We ran HSE06 hybrid DFT on Al2GeS (#122) (at 2 GPa) and found that its E_onset (α = 10 μm⁻¹) is 2.817 eV, its reflectance (589 nm) is 28.60 %, its index of refraction at 589 nm is 3.299, its extinction coefficient at 589 nm is 0.008, its index of refraction at 193 nm is 1.879 and its extinction coefficient at 193 nm is 2.311.
When CsBaP (F-43m) is calculated with RS-DDH, the E_onset (α = 10 μm⁻¹) is 2.171 eV, the reflectance (589 nm) is 27.54 %, the index of refraction at 589 nm is 3.160, the extinction coefficient at 589 nm is 0.372, the index of refraction at 193 nm is 1.696 and the extinction coefficient at 193 nm is 1.638.
When β-GaSe (P63/mmc) is calculated with B3LYP, the E_onset (α = 10 μm⁻¹) is 3.815 eV, the reflectance (589 nm) is 22.20 %, the index of refraction at 589 nm is 2.782, the extinction coefficient at 589 nm is 0.002, the index of refraction at 193 nm is 2.021 and the extinction coefficient at 193 nm is 2.126. When GaSe (phase not stated) is measured, the refractive index is 2.94 (at 589 nm).
We ran DD-r2SCANH on SiCl4 (I-43m) (at 0.5 GPa) and found that its E_onset (α = 10 μm⁻¹) is 10.61 eV, its extinction coefficient at 589 nm is 0.000 and its extinction coefficient at 193 nm is 0.000.
When FeSi-type RuGe (under uniaxial strain of +1.5% in the [001] direction) is calculated with r2SCAN meta-GGA, the E_onset (α = 10 μm⁻¹) is 0.785 eV, the reflectance (589 nm) is 54.09 %, the index of refraction at 589 nm is 5.061, the extinction coefficient at 589 nm is 2.713, the index of refraction at 193 nm is 2.605 and the extinction coefficient at 193 nm is 2.658.
When PbBPO5 (#152) ((10-10) plane strained biaxially by -1.2%) is calculated with DFT (PBEsol), the E_onset (α = 10 μm⁻¹) is 4.907 eV, the reflectance (589 nm) is 11.24 %, the index of refraction at 589 nm is 2.009, the extinction coefficient at 589 nm is 0.000, the index of refraction at 193 nm is 2.599 and the extinction coefficient at 193 nm is 0.863.
We ran MS-B86bl on BaAg2SnSe3Te (P1) and found that its E_onset (α = 10 μm⁻¹) is 1.911 eV, its reflectance (589 nm) is 28.62 %, its index of refraction at 589 nm is 3.197, its extinction coefficient at 589 nm is 0.548, its index of refraction at 193 nm is 1.458 and its extinction coefficient at 193 nm is 1.922.
We ran DFT-LDA on Na2ScBiSe2S2 (P2/m) and found that its E_onset (α = 10 μm⁻¹) is 2.191 eV, its reflectance (589 nm) is 36.71 %, its index of refraction at 589 nm is 4.057, its extinction coefficient at 589 nm is 0.260, its index of refraction at 193 nm is 1.123 and its extinction coefficient at 193 nm is 1.329.
We ran DFT (PBEsol) on GeSe2 (#92) (sheared by +3% between the [100] and [001] axes) and found that its E_onset (α = 10 μm⁻¹) is 1.667 eV, its reflectance (589 nm) is 41.27 %, its index of refraction at 589 nm is 3.799, its extinction coefficient at 589 nm is 1.687, its index of refraction at 193 nm is 1.825 and its extinction coefficient at 193 nm is 2.013. Experimentally, unstrained GeSe2 (phase not stated) has a refractive index of 3.32 (at 589 nm, greatest principal value).
We ran TASK on Ga5H9 (I4mm) (at 1 GPa) and found that its E_onset (α = 10 μm⁻¹) is 3.557 eV, its reflectance (589 nm) is 12.21 %, its index of refraction at 589 nm is 2.075, its extinction coefficient at 589 nm is 0.000, its index of refraction at 193 nm is 1.752 and its extinction coefficient at 193 nm is 1.031.
When Sr2CoTaO6 (#225) is calculated with HSE12, the E_onset (α = 10 μm⁻¹) is 5.278 eV, the reflectance (589 nm) is 12.67 %, the index of refraction at 589 nm is 2.105, the extinction coefficient at 589 nm is 0.000, the index of refraction at 193 nm is 2.646 and the extinction coefficient at 193 nm is 0.509.
When CdTiO3 (Pnma) (+0.8% uniaxial strain along [001]) is calculated with GW (G0W0@PBE), the E_onset (α = 10 μm⁻¹) is 3.955 eV, the reflectance (589 nm) is 17.79 %, the index of refraction at 589 nm is 2.459, the extinction coefficient at 589 nm is 0.000, the index of refraction at 193 nm is 1.897 and the extinction coefficient at 193 nm is 1.117.
We ran GW (G0W0@r2SCAN) on La2PbI2 (#166) ((001) plane strained biaxially by -1%) and found that its E_onset (α = 10 μm⁻¹) is 0.860 eV, its reflectance (589 nm) is 24.46 %, its index of refraction at 589 nm is 2.492, its extinction coefficient at 589 nm is 1.001, its index of refraction at 193 nm is 1.624 and its extinction coefficient at 193 nm is 1.807.
We ran DFT (PBEsol) on HfO2 (#205) (in the unit cell of PtO2) and found that its E_onset (α = 10 μm⁻¹) is 5.128 eV, its reflectance (589 nm) is 16.80 %, its index of refraction at 589 nm is 2.389, its extinction coefficient at 589 nm is 0.000, its index of refraction at 193 nm is 3.016 and its extinction coefficient at 193 nm is 1.895. Experimentally, unstrained HfO2 (phase not stated) has a refractive index of 1.95 (infrared).
We ran HSE06 hybrid DFT on CaSiP2O8 (C2/c) and found that its E_onset (α = 10 μm⁻¹) is 9.138 eV, its reflectance (589 nm) is 6.232 %, its index of refraction at 589 nm is 1.665, its extinction coefficient at 589 nm is 0.000, its index of refraction at 193 nm is 1.802 and its extinction coefficient at 193 nm is 0.000.
We ran B3LYP on InAl2GaAs2P2 (Cm) and found that its E_onset (α = 10 μm⁻¹) is 3.476 eV, its reflectance (589 nm) is 25.88 %, its index of refraction at 589 nm is 3.071, its extinction coefficient at 589 nm is 0.004, its index of refraction at 193 nm is 2.200 and its extinction coefficient at 193 nm is 3.013.